First-principles data

DFT-PBEsol gives the band of the O-H stretch of hydrogen-bonded OH bonded to two Hf (3 modes per cell) at the reacting site before the step O-H* + TiCl4 → O-TiCl3* + HCl on hydroxylated m-HfO2(-111) (2.3 terminal OH and 2.3 μ-OH per nm²) (lateral cell size 1.3 nm²) (remark: not checked against measurements) a surface-normal component of the infrared intensity per cell of 140 km/mol.

rev-vdW-DF2//r2SCAN+rVV10 gives the etch step *Ru + *OH + HF(g) → *Ru-F + H2O(g) (HF turning OH into H2O; once the site has reacted with 1 HF) on adsorbate-free RuO2(110) (lateral cell area of 1.18 nm²) (remark: not checked against measurements; its electronic state is in doubt; r2SCAN+rVV10's magnetism here may be an artefact) a reactant adsorption energy before reaction (negative means binding) of -1.00 eV, an energy of the separated products relative to the separated reactants of 1.23 eV, a reaction energy ΔE = E(separated products) − E(separated reactants), best site found of 0.29 eV and a reaction energy before product desorption, relative to the separated reactants of -0.98 eV.

DFT-HSE06 gives fluorine in an interstitial position next to a hafnium-on-indium substitution in bixbyite In2O3 (charge +1, spin 1/2, on the In site with 6 O at a mean 2.19 Å, about C1 symmetry, nucleus: In with 6 O at 2.11 to 2.34 Å, 2.34 Å from the atom with the most spin) (remark: a lower, rearranged state exists; the isotropic part lacks core polarization) an isotropic hyperfine coupling constant a_iso for ¹¹⁵In of -36.9 MHz and an anisotropic ¹¹⁵In hyperfine interaction constant b (A∥ = a + 2b) of -1.29 MHz.

B3LYP-D4/C-PCM predicts that the second transition state in the aqueous cleavage of the Si-O bond of SiF3-OZr(OH)3 (a cluster model of a silicate of Zr) by water (helped by H3PO4) (3 further explicit waters, etchant at 1 mol/L, associative path; at this point: H transfer) has a d(Si–O) for the bond to the leaving group of 1.667 Å and a magnitude of the imaginary vibrational frequency of 785 cm⁻¹.

r2SCAN+rVV10 gives the band of the wag of NH2 bonded to Hf and Si (mixed with the skeletal bend at Si bonded to four N; the lower in wavenumber of 2 such; one mode per cell) at the reacting site after the step N-HfCl(NH2)2* + NH3 → N-Hf(NH2)3* + HCl (earlier: HfCl4 binds at N-H and loses Cl as HCl, then NH3 replaces the grafted group's Cl with NH2, releasing HCl (twice)) on (0001) surface of β-Si3N4 bearing 6.0 NH2 and 6.0 NH per square nanometer (lateral cell size 1.5 nm²) (remark: not checked against measurements; the product may have lower forms; less sure, as it couples to atoms that were held) a surface-normal component of the infrared intensity per cell of 0.0 km/mol.

PBEsol on HSE06 geometries gives a gallium-on-zirconium substitution next to a fluorine-on-oxygen substitution in m-O2Zr (charge +1, spin 1/2, on the O site with 3 Zr at a mean 2.09 Å, about C1 symmetry, nucleus: Zr with 7 O at 2.04 to 2.33 Å, 2.33 Å from the atom with the most spin) (remark: a lower, rearranged state exists) a quadrupolar coupling constant of ⁹¹Zr of -33.9 MHz and a site spin magnetisation (Voronoi-cell integration) of -0.011 electrons.

r2SCAN with a full core hole gives an O atom (neighbours Ga at 1.86 Å (which has 4 O), Ga at 1.92 Å (3 O), Ga at 1.98 Å (5 O); 2.4 Å from the defect) at an O vacancy (charge 0; the missing O was bonded to 1 In and 2 Ga; nearest metals In at 1.4 Å, Ga at 1.5 Å, Ga at 2.5 Å, In at 3.4 Å and Ga at 3.6 Å) in a-InGaO (In:Ga = 1:5) (convolved with a 1 eV broadening function, energies calibrated on the observed peak of ZnO) (remark: such values missed their lab check; a learned potential made the glass) an oxygen K-edge photoabsorption onset (defined by σ reaching 0.25 Mb) of 532.37 eV, an O K-edge XAS intensity-weighted average energy (IWAE, 528–548 eV) of 538.80 eV, an oxygen K-edge absorption peak energy (1st of 3 peaks) of 533.8 eV, an absorption peak position E_peak at the O K edge (peak 2 of 3) of 535.4 eV and a position of the 3rd of 3 oxygen K-edge X-ray absorption peaks of 541.4 eV.

ωB97M-V/SMD//B3LYP-D4 with no outer waters and a literature proton hydration energy gives the dissociation of [Ba(C3H3O4)(H2O)8]⁺ into [Ba(C3H2O4)(H2O)8] and H⁺ in aqueous solution (ligand, in any protonation state: malonate) (remark: this method missed its lab check; the method's mean absolute error on like measurements is 4.1 log units) an acid dissociation constant (pKa) at 25 °C of 6.2 and a standard reaction free energy ΔG° at 25 °C of 35.1 kJ mol⁻¹.